Simulation summary

crystal & case & functional & remark & lg of the uptake rate on surface-oxidised Cu relative to that on SiOCH, at 150 °C & lg of the uptake rate on surface-oxidised Cu relative to that on SiOCH, at 250 °C & lg of the uptake rate on surface-oxidised Cu relative to that on SiOCH, at 350 °C \\
\hline
Cu$_{2}$O(100) representing native copper oxide (bridging OH density 5.6 nm⁻²) versus methyl-functionalized a-SiO$_{2}$ representing SiOCH (Si-CH$_{3}$ density 2.8 nm⁻², OH density 1.4 nm⁻²) & initial uptake of bis(ethylcyclopentadienyl)ruthenium after the inhibitor (dimethylamino)trimethylsilane (100 Pa; a full layer wherever it stays), p$_{precursor}$ = 10 Pa & transition-state theory on optB88-vdW//r²SCAN+rVV10 (no better than guessing on published processes) & r2SCAN+rVV10 missed its lab check on sticking probabilities; first steps on ideal surfaces, not a film's selectivity; one patch of a glass that a learned potential made; the slab may have a lower form; this approach missed its lab check on selectivity; uptake on oxidised Cu is rough & -10.9 & -9.1 & -7.7 \\